First-principles data

| crystal | symmetry | case | method | remark | log₁₀ c_v for 50% B trapping at 100 °C (c_v in vacancies per host atom) | log₁₀ c_v for 50% B trapping at 400 °C (c_v in vacancies per host atom) | log₁₀ c_v for 50% B trapping at 800 °C (c_v in vacancies per host atom) |
|---|---|---|---|---|---|---|---|
| cobalt monosilicide | P213, cubic | B at a vacancy trap on the Co sublattice | r²SCAN | not checked against measurements | -7.4 | -4.7 | -3.5 |